Calculated properties

When Rb2HOBr in P21/m (+0.5% uniaxial strain along [001]) is calculated with r²SCAN (remark: without LO-TO splitting), the maximum zone-center phonon frequency (no LO-TO splitting) is 3766 cm-1.
When AlSe in Fm-3m is calculated with LDA, the atomic volume is 19.3 Å^3/atom.